First-principles data

[DD-PBE0 on HSE06 geometries] diamond-cubic Ge (Fd-3m), Cu on Ge's site, at the measured lattice, charge 0, spin 1/2, about Cs symmetry, nucleus: Ge with 1 Cu at 2.30 Å and 3 Ge at 2.45 Å, 2.3 Å from the atom with the most spin (remark: probably depends on the cell's size; sensitive to the k-mesh; rough, as it's sensitive to the k-mesh; the isotropic part lacks core polarization): isotropic ⁷³Ge hyperfine coupling a = 3.54 MHz, axial ⁷³Ge hyperfine coupling b (A∥ = a + 2b) = 0.19 MHz
[PBEsol on HSE06 geometries] rutile germanium dioxide (P42/mnm), Os_Ge, charge +1, spin 3/2, about D2h symmetry, nucleus: Ge with 6 O at 1.84 to 1.91 Å, 2.94 Å from the atom with the most spin, mean of 2 alike (remark: the ground state is unsure; not a gapped ground state in this method; the isotropic part lacks core polarization): isotropic ⁷³Ge hyperfine coupling a = -13.5 MHz, axial ⁷³Ge hyperfine coupling b (A∥ = a + 2b) = -0.44 MHz